transition-state theory on ωB97M-V//r2SCAN+rVV10 with a CCSD(T) cluster correction predicts that the reaction O-H* + AlCl3 → O-AlCl2* + HCl (first ligand exchange) on non-crystalline SiO<sub>2</sub> with 4.1 surface OH per nm² (1.45 nm² cell) (remark: r2SCAN+rVV10 missed its lab check on barriers; a lower path may exist; one patch of a glass that a learned potential made; the products lie above the transition state) has a log10 of the rate constant of crossing the barrier in s⁻¹ (from the adsorbed state, 100 °C) of 2.0, a log10 of the rate constant of crossing the barrier in s⁻¹ (from the adsorbed state, 200 °C) of 4.1, a log10 of the rate constant of crossing the barrier in s⁻¹ (from the adsorbed state, 300 °C) of 5.4 and a log10 of the rate constant of crossing the barrier in s⁻¹ (from the adsorbed state, 400 °C) of 6.3.
r2SCAN gives Mn at the fcc Ir Σ9 (114)[1-10] symmetric tilt GB (one solute atom per 1.25 nm²) (remark: not checked against measurements; the parted cell's thin grains changed as it relaxed) a free-surface segregation energy from a substitutional site in bulk Ir (negative if bound) (solute at its most stable site on either fracture surface) of -0.64 eV.
r2SCAN gives orthorhombic LiSr<sub>2</sub>Ge<sub>3</sub> (Fmmm) (r2SCAN structure, axes a < b < c) a product ρλ of resistivity and mean free path (constant mean free path, along a) of 59.3 ×10⁻¹⁶ Ω m², a product ρλ of resistivity and mean free path (constant mean free path, along b) of 161 ×10⁻¹⁶ Ω m², a product ρλ of resistivity and mean free path (constant mean free path, along c) of 100 ×10⁻¹⁶ Ω m² and a product ρλ of resistivity and mean free path (constant mean free path, from the conductivity's mean over directions) of 90.7 ×10⁻¹⁶ Ω m².
r2SCAN-D4/SMD//B3LYP-D4 predicts that the aqueous cleavage of the Si-N bond of Si(OH)3-NH2 (a cluster model of silicon nitride) by OH⁻ (1 further explicit water, etchant at 1 mol/L, associative path) (remark: this method missed its lab check; with so few waters the separated reactants lie too high, so the etchant seems too reactive) has a Gibbs energy of the product complex relative to the separated reactants (25 °C) of -70.8 kJ/mol.